monoclinic Ca3 Cu2 Ga9 [C2/m], neutral gallium-site vacancy (6-fold site), 28-atom cell
functional: r2SCAN
density of states within about 0.4 eV of the Fermi level: 0.272 states/eV per atom

Sc4AuZnGa2 [R-3m], neutral Sc-on-Au antisite, 32-atom cell
functional: v2-sregTM
density of states within about 0.4 eV of the Fermi level: 0.854 states/eV per atom

rhombohedral Pd3 Pt3 Rh1 [R3̄]
functional: BEEF-vdW
density of states within about 0.4 eV of the Fermi level: 1.636 states/eV per atom

trigonal Hf1 Se5 Te5 Ti4 [P3m1], neutral selenium-site vacancy (site 1 of 5), 45-atom cell
functional: LDA
density of states within about 0.4 eV of the Fermi level: 0.557 states/eV per atom

orthorhombic Cr13 Mo3 [Amm2], chromium-site vanadium (site 3 of 7), 1 in 26
functional: r2SCAN+rVV10
density of states within about 0.4 eV of the Fermi level: 0.685 states/eV per atom

rhombohedral Mn1 V3 Zr2 [R3̄m], zirconium-site niobium, 1 in 8
functional: mTASK
density of states within about 0.4 eV of the Fermi level: 0.938 states/eV per atom

trigonal Hf4 Se10 Ta1 [P3̄m1]
functional: HSE06+D3(BJ)
density of states within about 0.4 eV of the Fermi level: 0.182 states/eV per atom

triclinic C1 Ge6 Si6 Sn1 [P1], neutral germanium-site vacancy (site 2 of 6), 28-atom cell
functional: AM05
density of states within about 0.4 eV of the Fermi level: 0.195 states/eV per atom

tetragonal Al1 Sc1 Ti1 Zr1 [P4/nmm]
functional: r2SCAN
density of states within about 0.4 eV of the Fermi level: 0.965 states/eV per atom

monoclinic Ag3 Nb1 Pd1 Pt1 [Pm]
functional: r2SCAN
density of states within about 0.4 eV of the Fermi level: 0.620 states/eV per atom
shear modulus (Hill average): 39.23 GPa
Young's modulus (Hill average): 108.5 GPa
energy of mixing from NbPtPd4 and NbPtAg4 in the Cmmm structure: -20.76 meV/atom
Poisson's ratio (Hill average): 0.382
longitudinal speed of sound in a polycrystal: 4.127 km/s

tetragonal Pd4 Ru1 Sc5 [P4/mmm], neutral scandium antisite on the ruthenium site, 40-atom cell
functional: r2SCAN+D3(BJ)
density of states within about 0.4 eV of the Fermi level: 0.626 states/eV per atom

HfTiMoSi6 [P2], W substituting for Hf, 1 in 4
functional: r2SCAN+SOC
density of states within about 0.4 eV of the Fermi level: 0.276 states/eV per atom